crystal & symmetry & system & theory & remark & result \\
\hline
Sn$_{5}$Si$_{3}$ & Cm & C dopant on a Sn site (site 5 of 5), 20% C doping & DFT-r2SCAN & - & theoretical E$_{LUMO}$ − E$_{HOMO}$ 0.000 eV \\
LiC & Immm & Ga substituting for C, under -1.5% of biaxial strain in the (100) plane, 1 in 16 & mBJ & - & theoretical E$_{LUMO}$ − E$_{HOMO}$ 0.449 eV \\
Ga$_{3}$V$_{3}$N$_{8}$ & Pm & C dopant on a N site (site 3 of 8), 1 in every 16 substituted & DFT (LDA) & - & theoretical E$_{LUMO}$ − E$_{HOMO}$ 0.062 eV \\
Mo$_{2}$SSe$_{3}$ & P3m1 & Nb dopant on a Mo site (next to 6 Se), 25% Nb doping & DFT-HSE06 & doubtful: the moment doesn't fit the electron count, so bands are partly filled on this k-mesh & theoretical E$_{LUMO}$ − E$_{HOMO}$ 0.000 eV; net spin magnetisation per cell 0.517 μB; maximum site-projected spin moment 0.428 μB \\
rutile-type ZrO$_{2}$ & - & neutral N at an interstitial site, supercell of 24 atoms & HSE06@PBE & - & theoretical E$_{LUMO}$ − E$_{HOMO}$ 3.032 eV; net spin magnetisation per cell 1 μB; maximum site-projected spin moment 0.242 μB \\
chalcopyrite CuGaSe$_{2}$ & - & Mg dopant on a Cu site, 12.5% Mg doping & BLYP & - & theoretical E$_{LUMO}$ − E$_{HOMO}$ 0.000 eV \\
Ge$_{7}$Sn & P3m1 & In dopant on a Ge site (site 5 of 7), 14.3% In doping & DFT (LDA) & - & theoretical E$_{LUMO}$ − E$_{HOMO}$ 0.000 eV \\
InAlPSb & P1 & Fe dopant on an Al site (site 3 of 3), 1 in every 6 substituted & DFT-PBEsol & doubtful: the moment doesn't fit the electron count, so bands are partly filled on this k-mesh & theoretical E$_{LUMO}$ − E$_{HOMO}$ 0.000 eV \\